Compound; Space group; Case; Functional; Remark; Result
Si; -; substitutional Te complexed with substitutional Sb, net spin 0 μB at charge +3 and 1 μB at charge +2; HSE06 + one-dimensional multiphonon theory; "the pair isn't bound at some charges; depends on where the coupling is taken; such values missed their lab check badly, and real capture can be far faster"; "direct multiphonon capture cross-section at 300 K (hole capture at charge +2) 2e-20 cm²; direct multiphonon capture cross-section at 150 K (hole capture at charge +2) 2e-21 cm²; direct multiphonon capture cross-section at 450 K (hole capture at charge +2) 4.8e-20 cm²; direct multiphonon capture coefficient at 300 K (hole capture at charge +2) 3.1e-13 cm³/s; activation energy of the capture cross-section near 300 K (hole capture at charge +2) 0.07 eV"
GaN; -; N vacancy complexed with a Be-for-Ga substitution, net spin 1 μB at charge +1 and 0 μB at charge 0; r²SCAN + one-dimensional multiphonon theory with HSE06 coupling; "one charge is never the lowest (negative U); other routes probably dominate; such values missed their lab check badly, and real capture can be far faster"; "direct multiphonon capture cross-section at 300 K (electron capture at charge +1) 1.2e-16 cm²; direct multiphonon capture cross-section at 300 K (hole capture at charge 0) 7e-18 cm²"
4H-SiC; P63mc; Mg on Si's site next to P on C's site, on the quasi-cubic site of C and the quasi-cubic site of Si, net spin 2 μB at charge +1 and 1 μB at charge 0; r²SCAN + one-dimensional multiphonon theory with HSE06 coupling; "the spin is unsure; such values missed their lab check badly, and real capture can be far faster"; direct multiphonon capture cross-section at 300 K (hole capture at charge 0) 1.7e-14 cm²
InGaZnO4; P2/m, monoclinic; Ga vacancy complexed with an Al-for-Zn substitution, with its cations ordered, net spin 1 μB at charge -1 and 0 μB at charge -2; HSE06 + one-dimensional multiphonon theory; "one charge is never the lowest (negative U); the same atoms are lower as another defect; the carrier changes its orbital on the way; such values missed their lab check badly, and real capture can be far faster"; "direct multiphonon capture cross-section at 300 K (electron capture at charge -1) 9.1e-18 cm²; direct multiphonon capture cross-section at 150 K (electron capture at charge -1) 2.6e-18 cm²; direct multiphonon capture cross-section at 450 K (electron capture at charge -1) 1.5e-17 cm²; direct multiphonon capture coefficient at 300 K (electron capture at charge -1) 2.1e-10 cm³/s; activation energy of the capture cross-section near 300 K (electron capture at charge -1) 0.04 eV"
bixbyite In2O3; Ia-3, cubic; Na-for-In substitution, on the In site with 6 O neighbours at a mean 2.19 Å, net spin 1 μB at charge +1 and 0 μB at charge 0; r²SCAN + one-dimensional multiphonon theory with HSE06 coupling; "the same atoms are lower as another defect; the host also self-traps holes; from an extrapolated curve; such values missed their lab check badly, and real capture can be far faster"; direct multiphonon capture cross-section at 300 K (hole capture at charge 0) 5.2e-16 cm²
zinc-blende SiGe; F-43m, cubic; Ge vacancy complexed with a Ga-for-Si substitution, an ordered alloy, net spin 0 μB at charge +1 and 1 μB at charge 0; HISS + one-dimensional multiphonon theory with HSE06 coupling; "the same atoms are lower as another defect; the carrier changes its orbital on the way; such values missed their lab check badly, and real capture can be far faster"; direct multiphonon capture cross-section at 300 K (hole capture at charge 0) 4.6e-14 cm²
m-HfO2; -; O vacancy complexed with the O vacancy, on the O site with 4 Hf neighbours at a mean 2.20 Å and the O site with 4 Hf neighbours at a mean 2.20 Å, net spin 0 μB at charge -2 and 1 μB at charge -3; DD-r²SCAN + one-dimensional multiphonon theory with HSE06 coupling; "the spin is unsure; a lower electronic state was found; such values missed their lab check badly, and real capture can be far faster"; direct multiphonon capture cross-section at 300 K (electron capture at charge -2) 1.2e-17 cm²
rutile TiO2; P4_2/mnm, tetragonal; Zn-for-Ti substitution, net spin 1 μB at charge -1 and 0 μB at charge -2; HISS + one-dimensional multiphonon theory with HSE06 coupling; "one charge is never the lowest (negative U); depends on the cell's size; the host also self-traps holes; from an extrapolated curve; other routes probably dominate; such values missed their lab check badly, and real capture can be far faster"; direct multiphonon capture cross-section at 300 K (hole capture at charge -2) 6.5e-15 cm²
rhombohedral perovskite LaAlO3; -; Mn-for-Al substitution, net spin 3 μB at charge +1 and 4 μB at charge 0; DD-r²SCAN + one-dimensional multiphonon theory with HSE06 coupling; "the carrier changes its orbital on the way; such values missed their lab check badly, and real capture can be far faster"; direct multiphonon capture cross-section at 300 K (hole capture at charge 0) 8.5e-21 cm²
monoclinic ZrO2; P2_1/c, monoclinic; As-for-Zr substitution, net spin 0 μB at charge +1 and 1 μB at charge 0; HISS + one-dimensional multiphonon theory with HSE06 coupling; "one charge is never the lowest (negative U); one vibration describes it poorly; the carrier changes its orbital on the way; from an extrapolated curve; other routes probably dominate; near or past the s-wave limit, so it only shows fast capture; such values missed their lab check badly, and real capture can be far faster"; direct multiphonon capture cross-section at 300 K (electron capture at charge +1) 1.9e-14 cm²
ZnSe; -; Sn-for-Zn substitution, net spin 1 μB at charge +1 and 0 μB at charge 0; HSE06 + one-dimensional multiphonon theory; "other routes probably dominate; such values missed their lab check badly, and real capture can be far faster"; "direct multiphonon capture cross-section at 300 K (electron capture at charge +1) 4.2e-15 cm²; direct multiphonon capture cross-section at 150 K (electron capture at charge +1) 4.5e-16 cm²; direct multiphonon capture cross-section at 450 K (electron capture at charge +1) 1.2e-14 cm²; direct multiphonon capture coefficient at 300 K (electron capture at charge +1) 1.3e-07 cm³/s; activation energy of the capture cross-section near 300 K (electron capture at charge +1) 0.08 eV"
ZnO; -; Mo-for-Zn substitution, net spin 1 μB at charge +3 and 2 μB at charge +2; HSE06 + one-dimensional multiphonon theory; "from an extrapolated curve; other routes probably dominate; such values missed their lab check badly, and real capture can be far faster"; "direct multiphonon capture cross-section at 300 K (electron capture at charge +3) 1.6e-15 cm²; direct multiphonon capture cross-section at 150 K (electron capture at charge +3) 2.5e-15 cm²; direct multiphonon capture cross-section at 450 K (electron capture at charge +3) 1.3e-15 cm²; direct multiphonon capture coefficient at 300 K (electron capture at charge +3) 3.8e-08 cm³/s; activation energy of the capture cross-section near 300 K (electron capture at charge +3) -0.01 eV"
wurtzite AlN; P63mc; Ta on Al's site, net spin 2 μB at charge 0 and 3 μB at charge -1; HSE06 + one-dimensional multiphonon theory; "the carrier changes its orbital on the way; such values missed their lab check badly, and real capture can be far faster"; "direct multiphonon capture cross-section at 300 K (electron capture at charge 0) 1.2e-15 cm²; direct multiphonon capture cross-section at 150 K (electron capture at charge 0) 6.8e-16 cm²; direct multiphonon capture cross-section at 450 K (electron capture at charge 0) 1.6e-15 cm²; direct multiphonon capture coefficient at 300 K (electron capture at charge 0) 2.5e-08 cm³/s; activation energy of the capture cross-section near 300 K (electron capture at charge 0) 0.02 eV"
rutile SnO2; P42/mnm; Zn on Sn's site, net spin 2 μB at charge 0 and 1 μB at charge -1; DD-r²SCAN + one-dimensional multiphonon theory with HSE06 coupling; "the same atoms are lower as another defect; the carrier changes its orbital on the way; other routes probably dominate; depends on where the coupling is taken; such values missed their lab check badly, and real capture can be far faster"; direct multiphonon capture cross-section at 300 K (electron capture at charge 0) 1.3e-18 cm²
β-Ga2O3; C2/m; S on O's site next to a vacancy of Ga, on the Ga site with 4 O neighbours at a mean 1.84 Å and the O site with 3 Ga neighbours at a mean 1.87 Å, net spin 1 μB at charge +2 and 0 μB at charge +1, in a metastable form at charge +1; r²SCAN + one-dimensional multiphonon theory with HSE06 coupling; "it has rearranged away from the named sites; one charge is never the lowest (negative U); the same atoms are lower as another defect; from an extrapolated curve; near or past the s-wave limit, so it only shows fast capture; such values missed their lab check badly, and real capture can be far faster"; direct multiphonon capture cross-section at 300 K (electron capture at charge +2) 8e-13 cm²
corundum (Al2O3); -; Mo-for-Al substitution, net spin 2 μB at charge -1 and 1 μB at charge -2; HISS + one-dimensional multiphonon theory with HSE06 coupling; such values missed their lab check badly, and real capture can be far faster; direct multiphonon capture cross-section at 300 K (electron capture at charge -1) 3.7e-19 cm²